According to HSE06 with spin–orbit coupling, the junction between InₓGa₁₋ₓAs (x = 0.875) and Al₀.₂₅Ga₀.₇₅As₀.₃₁₂₅Sb₀.₆₈₇₅ on a (001) InP₀.₆₈₇₅Sb₀.₃₁₂₅ substrate has an electron barrier from the first layer into the second of 0.799 eV, a hole barrier from the first layer into the second of -0.378 eV, a computed first layer's gap of 0.256 eV and a computed second layer's gap of 0.678 eV.